Computed values

| Compound | Space group | Method | Average distance from the Nb site to its 14 nearest neighbors [angstrom] |
|---|---|---|---|
| Al4Cu2Nb3 | C2/m | r²SCAN | 2.877 |